formula	system	functional	remark	nuclear quadrupole interaction constant C_Q(¹¹⁵In) [MHz]
a-InGaZnO4	In atom (bonded to 6 O; 3.71 Å from the defect) at an O vacancy holding one H (charge +1; as H on metal; the missing O was bonded to 1 In, 1 Ga and 2 Zn; nearest metals Ga at 2.0 Å, Zn at 2.2 Å, Zn at 2.4 Å, In at 3.0 Å and Ga at 3.1 Å)	HSE06 on r²SCAN geometries	such values missed their lab check, which had only other elements; a learned potential made the glass	-163